Calculations on Sn on Hf's site next to W on Hf's site in monoclinic HfO2 (P21/c) (charge -1, spin 1/2, about C1 symmetry) with hybrid DFT (HSE06) (remark: this charge is never the stable one; may be spin-contaminated) yield a combined contribution of all hafnium atoms to the net spin magnetisation of -0.01 electrons, a combined contribution of all oxygen atoms to the net spin magnetisation of -0.07 electrons, a combined contribution of all tin atoms to the net spin magnetisation of -0.38 electrons and a combined contribution of all tungsten atoms to the net spin magnetisation of 1.46 electrons. Calculations on a defect pair of Zr-site La and Hf-site Si (LaZr–SiHf) in ordered Hf0.5Zr0.5O2 (No. 7) (polar o-phase, (001) planes stacked Hf/Zr/Hf/Zr, q = 0, spin state S = 1/2, local symmetry ~C1) with DD-PBE0 on HSE06 geometries (remark: a lower, rearranged state exists) yield a combined contribution of all hafnium atoms to the net spin magnetisation of -0.02 electrons, a combined contribution of all lanthanum atoms to the net spin magnetisation of 0.00 electrons, a combined contribution of all oxygen atoms to the net spin magnetisation of 1.03 electrons, a combined contribution of all silicon atoms to the net spin magnetisation of 0.00 electrons and a combined contribution of all zirconium atoms to the net spin magnetisation of -0.01 electrons.